Task: estimate the r²SCAN result for the orthorhombic Mn₃Ga₂Al (100) surface (Cmmm) (t_film = 7.6 Å).
Answer: surface energy 1.4 J m⁻²

Task: estimate the MS0 result for the tetragonal ZrCo₂As₂ (100) surface (P4/nmm) (t_film = 7.9 Å) (remark: doubtful: it includes the strain energy of another functional's geometry).
Answer: surface energy 1.2 J m⁻²

Q: What does PET-OMAD-S (machine-learned potential) give for the trigonal Ta₂TiSiC₄ (112̄0) surface (P3m1) (t_film = 4.9 Å)?
A: The surface energy is 2.1 J m⁻².

Q: What does MACE-MPA-0 (machine-learned potential) give for the tetragonal In₂BP₃ (100) surface (I4̄m2) (t_film = 5.6 Å)?
A: The surface energy is 0.5 J m⁻².

Q: What does CHGNet 0.3.0 (machine-learned potential) give for the hexagonal VAu₃ (0001) surface (P6₃/mmc) (t_film = 6.9 Å) (remark: not the ground state)?
A: The surface energy is 0.4 J m⁻².

Q: What does MACE-MPA-0 (machine-learned potential) give for the hexagonal NbInS₂ (112̄0) surface (P6̄m2) (t_film = 6.6 Å)?
A: The surface energy is 1.0 J m⁻².

Task: estimate the HSE06 result for the (010) surface of Zr2Co2Al (Immm) (13.0 Å film) (remark: doubtful: it includes the strain energy of another functional's geometry).
Answer: surface energy 2.2 J m⁻²

Q: What does SevenNet-l3i5+D3(BJ) (machine-learned potential) give for the (10-10) surface of Sr2CaO3 (P-3m1) (9.2 Å film)?
A: The surface energy is 1.8 J m⁻².

Task: estimate the r²SCAN result for the (110) surface of HfV2O6 (C2/m) (9.7 Å film).
Answer: surface energy 1.0 J m⁻²

Q: What does SevenNet-l3i5 (machine-learned potential) give for the rhombohedral CaPuO₄ (112̄0) surface (R3̄m) (t_film = 5.8 Å)?
A: The surface energy is 0.6 J m⁻².

Q: What does PBEsol give for the rhombohedral SrCu₂Sn (112̄0) surface (R3̄m) (t_film = 8.9 Å)?
A: The surface energy is 0.9 J m⁻².

Q: What does r2SCAN+D3(BJ) give for the monoclinic In₂Al₃N₅ (100) surface (C2) (t_film = 14.6 Å)?
A: The surface energy is 3.1 J m⁻².